First-principles data

| Formula | System | Functional | Remark | Reverse activation barrier from the separately adsorbed products [eV] |
|---|---|---|---|---|
| the reaction MoO2Br2* → MoO2Br* + Br* on Si-terminated tetragonal MoSi2(112) precovered with 12.1 O per nm² | 1.24 nm² cell | RPBE//rev-vdW-DF2 | the surface itself rearranges; the layer has a lower arrangement that the search missed; the layer rearranges into a higher form than its reference, and a lower one may exist; may include a further rebuilding of the surface | 2.36 |